{"compound": "α-AlF3(01-12) with one extra AlF3 formula unit", "system": "ligand transfer F* + SnCl4 → Cl* + SnFCl3, which hands Cl to the added Al atom (originally bonded to 5 F), lateral cell area of 1.92 nm²", "method": "r2SCAN+rVV10", "r(Cl-Al) at the TS, bond formed [Å]": 2.14, "r(Sn-F) at the TS, bond formed [Å]": 1.96, "tin-chlorine distance in the transition-state geometry, for the bond that breaks [Å]": 3.00, "fluorine-aluminum distance in the transition-state geometry, for the bond that breaks [Å]": 2.26, "lower limit of the imaginary vibrational frequency at the transition state [cm-1]": 49}